First-principles data

When interstitial Na in C (Fd-3m) (charge +1, no free-carrier scattering, 1e20 defects/cm³) is calculated with HSE06 (partly with r2SCAN force constants) + T-matrix and Boltzmann transport (remark: the same calculation in r2SCAN missed its lab check on dopants that give free carriers; from a small supercell, whose images affect the defect strongly), the reduction of the lattice thermal conductivity at 300 K is 74 % and the added thermal resistivity at 300 K is 1.1 m K/kW.

When Ga on the In site in cubic InP (F-43m) (neutral, 1e20 defects/cm³) is calculated with HSE06 (partly with r2SCAN force constants) + T-matrix and Boltzmann transport (remark: the same calculation in r2SCAN missed its lab check), the reduction of the lattice thermal conductivity at 300 K is 37 % and the added thermal resistivity at 300 K is 8.2 m K/kW.

We ran PBEsol (partly with r2SCAN force constants) + T-matrix and Boltzmann transport on Mg on the Si site in zinc blende SiC (charge -2, no free-carrier scattering, 1e20 defects/cm³) (remark: the same calculation in r2SCAN missed its lab check on dopants that give free carriers; the defect's scattering is probably a little low; may not be converged in the phonon mesh) and found that its reduction of the lattice thermal conductivity at 300 K is 34 % and its added thermal resistivity at 300 K is 1.1 m K/kW.

We ran r2SCAN + T-matrix and Boltzmann transport on Au on the Si site in beta-Si3N4 (charge -3, Au relaxed off the site, no free-carrier scattering, 1e20 defects/cm³, averaged over directions) (remark: this method missed its lab check on dopants that give free carriers; the defect's scattering is probably a little low; this method makes the pure crystal's conductivity far too high; a defect's relative effect may be much too large) and found that its reduction of the lattice thermal conductivity at 300 K is 81 %.

We ran HSE06 (partly with r2SCAN force constants) + T-matrix and Boltzmann transport on the Mg vacancy in periclase (MgO) (charge -2, no free-carrier scattering, 1e20 defects/cm³) (remark: the same calculation in r2SCAN missed its lab check on dopants that give free carriers; the defect's scattering is probably a little low; the change in the bonds probably reaches beyond the atoms calculated; a lower structure may have been missed; this charge state may not be the stable one) and found that its reduction of the lattice thermal conductivity at 300 K is 22 % and its added thermal resistivity at 300 K is 5.1 m K/kW.

We ran r2SCAN + T-matrix and Boltzmann transport on interstitial Al in diamond-cubic Ge (Fd-3m) (charge +1, no free-carrier scattering, 1e20 defects/cm³) (remark: this method missed its lab check on dopants that give free carriers) and found that its reduction of the lattice thermal conductivity at 300 K is 34 % and its added thermal resistivity at 300 K is 8.4 m K/kW.

We ran PBEsol (partly with r2SCAN force constants) + T-matrix and Boltzmann transport on Fe on Zn's site in wurtzite ZnO (P63mc) (charge +1, 5 unpaired electrons, no free-carrier scattering, 1e20 defects/cm³, averaged over directions) (remark: the same calculation in r2SCAN missed its lab check on dopants that give free carriers; the defect's scattering is probably a little low; leaves out scattering by the defect's spin or reorientation) and found that its reduction of the lattice thermal conductivity at 300 K is 7.2 % and its added thermal resistivity at 300 K is 1.7 m K/kW.

When Fe on the Ga site in alpha-Ga2O3 (neutral, 5 unpaired electrons, 1e20 defects/cm³, averaged over directions) is calculated with PBEsol (partly with r2SCAN force constants) + T-matrix and Boltzmann transport (remark: the same calculation in r2SCAN missed its lab check; leaves out scattering by the defect's spin or reorientation), the reduction of the lattice thermal conductivity at 300 K is 0.53 % and the added thermal resistivity at 300 K is 0.35 m K/kW.

We ran HSE06 (partly with r2SCAN force constants) + T-matrix and Boltzmann transport on Cd on the Ga site in zinc blende GaAs (charge -1, no free-carrier scattering, 1e20 defects/cm³) (remark: the same calculation in r2SCAN missed its lab check on dopants that give free carriers; the defect's scattering is probably a little low) and found that its reduction of the lattice thermal conductivity at 300 K is 37 % and its added thermal resistivity at 300 K is 13 m K/kW.

We ran PBEsol (partly with r2SCAN force constants) + T-matrix and Boltzmann transport on interstitial As in cubic In2O3 (charge +3, no free-carrier scattering, 1e20 defects/cm³) (remark: the same calculation in r2SCAN missed its lab check on dopants that give free carriers; the defect's scattering is probably a little low; rough, as an atom is too loosely held to be harmonic) and found that its reduction of the lattice thermal conductivity at 300 K is 61 % and its added thermal resistivity at 300 K is 120 m K/kW.

We ran r2SCAN + T-matrix and Boltzmann transport on Se on the N site in wurtzite AlN (P6_3mc) (charge -1, no free-carrier scattering, 1e20 defects/cm³, averaged over directions) (remark: this method missed its lab check on dopants that give free carriers; the defect's scattering is probably a little low) and found that its reduction of the lattice thermal conductivity at 300 K is 67 % and its added thermal resistivity at 300 K is 5.8 m K/kW.

We ran r2SCAN + T-matrix and Boltzmann transport on Si on the P site in zinc blende GaP (charge -1, no free-carrier scattering, 1e20 defects/cm³) (remark: this method missed its lab check on dopants that give free carriers; the defect's scattering is probably a little low) and found that its reduction of the lattice thermal conductivity at 300 K is 13 % and its added thermal resistivity at 300 K is 1.5 m K/kW.

When Ru on the Al site in corundum (Al2O3) (charge -1, no free-carrier scattering, 1e20 defects/cm³, averaged over directions) is calculated with HSE06 (partly with r2SCAN force constants) + T-matrix and Boltzmann transport (remark: the same calculation in r2SCAN missed its lab check on dopants that give free carriers; the defect's scattering is probably a little low), the reduction of the lattice thermal conductivity at 300 K is 23 % and the added thermal resistivity at 300 K is 8.2 m K/kW.

We ran HSE06 (partly with r2SCAN force constants) + T-matrix and Boltzmann transport on interstitial H in diamond cubic Si (Fd-3m) (charge -1, no free-carrier scattering, 1e20 defects/cm³) (remark: the same calculation in r2SCAN missed its lab check on dopants that give free carriers; from a small supercell, whose images affect the defect strongly) and found that its reduction of the lattice thermal conductivity at 300 K is 25 % and its added thermal resistivity at 300 K is 2.0 m K/kW.

When N on O's site in rutile SnO2 (P42/mnm) (neutral, 1 unpaired electron, 1e20 defects/cm³, averaged over directions) is calculated with HSE06 (partly with r2SCAN force constants) + T-matrix and Boltzmann transport (remark: the same calculation in r2SCAN missed its lab check; leaves out scattering by the defect's spin or reorientation), the reduction of the lattice thermal conductivity at 300 K is 2.9 % and the added thermal resistivity at 300 K is 0.63 m K/kW.

We ran HSE06 (partly with r2SCAN force constants) + T-matrix and Boltzmann transport on Ta on B's site in zinc-blende BP (F-43m) (neutral, 2 unpaired electrons, 1e20 defects/cm³) (remark: the same calculation in r2SCAN missed its lab check; leaves out scattering by the defect's spin or reorientation; from a small supercell, whose images affect the defect strongly) and found that its reduction of the lattice thermal conductivity at 300 K is 79 % and its added thermal resistivity at 300 K is 7.2 m K/kW.

When Al on Zn's site in ZnInGaO4 (R3m) (ordered model, charge +1, no free-carrier scattering, 1e20 defects/cm³, averaged over directions) is calculated with HSE06 (partly with r2SCAN force constants) + T-matrix and Boltzmann transport (remark: the same calculation in r2SCAN missed its lab check on dopants that give free carriers; the defect's scattering is probably a little low; the real, disordered material conducts heat much less well; probably a little high, from the phonon mesh), the reduction of the lattice thermal conductivity at 300 K is 9.1 % and the added thermal resistivity at 300 K is 4.0 m K/kW.

When Co on Al's site in zinc-blende AlP (F-43m) (charge -1, 3 unpaired electrons, no free-carrier scattering, 1e20 defects/cm³) is calculated with r2SCAN + T-matrix and Boltzmann transport (remark: this method missed its lab check on dopants that give free carriers; the defect's scattering is probably a little low; leaves out scattering by the defect's spin or reorientation), the reduction of the lattice thermal conductivity at 300 K is 37 % and the added thermal resistivity at 300 K is 5.6 m K/kW.

We ran r2SCAN + T-matrix and Boltzmann transport on Al on the Ge site in zinc blende Ge0.5Si0.5 (ordered model, charge -1, no free-carrier scattering, 1e20 defects/cm³) (remark: this method missed its lab check on dopants that give free carriers; the real, disordered material conducts heat much less well) and found that its reduction of the lattice thermal conductivity at 300 K is 32 % and its added thermal resistivity at 300 K is 3.8 m K/kW.

When Cd on the Ga site in wurtzite GaN (P6_3mc) (charge -1, no free-carrier scattering, 1e20 defects/cm³, averaged over directions) is calculated with HSE06 (partly with r2SCAN force constants) + T-matrix and Boltzmann transport (remark: the same calculation in r2SCAN missed its lab check on dopants that give free carriers; the defect's scattering is probably a little low), the reduction of the lattice thermal conductivity at 300 K is 47 % and the added thermal resistivity at 300 K is 3.8 m K/kW.

When C on the Al site in B3 AlSb (charge +1, no free-carrier scattering, 1e20 defects/cm³) is calculated with PBEsol (partly with r2SCAN force constants) + T-matrix and Boltzmann transport (remark: the same calculation in r2SCAN missed its lab check on dopants that give free carriers; the defect's scattering is probably a little low), the reduction of the lattice thermal conductivity at 300 K is 38 % and the added thermal resistivity at 300 K is 15 m K/kW.

When Sn on the B site in BN (F-43m) (charge +1, no free-carrier scattering, 1e20 defects/cm³) is calculated with PBEsol (partly with r2SCAN force constants) + T-matrix and Boltzmann transport (remark: the same calculation in r2SCAN missed its lab check on dopants that give free carriers; the defect's scattering is probably a little low; from a small supercell, whose images affect the defect strongly), the reduction of the lattice thermal conductivity at 300 K is 64 % and the added thermal resistivity at 300 K is 2.0 m K/kW.

When B on the As site in ZB InAs (charge -2, no free-carrier scattering, 1e20 defects/cm³) is calculated with PBEsol (partly with r2SCAN force constants) + T-matrix and Boltzmann transport (remark: the same calculation in r2SCAN missed its lab check on dopants that give free carriers; the defect's scattering is probably a little low; the host's gap nearly or wholly closes in this functional), the reduction of the lattice thermal conductivity at 300 K is 26 % and the added thermal resistivity at 300 K is 17 m K/kW.

When Mg on the Be site in wurtzite BeO (P6_3mc) (neutral, 1e20 defects/cm³, averaged over directions) is calculated with PBEsol (partly with r2SCAN force constants) + T-matrix and Boltzmann transport (remark: the same calculation in r2SCAN missed its lab check), the reduction of the lattice thermal conductivity at 300 K is 44 % and the added thermal resistivity at 300 K is 2.1 m K/kW.